- Al (Im-3m, cubic): PBE (remark: doubtful) energy relative to the hcp structure 71.91 meV/atom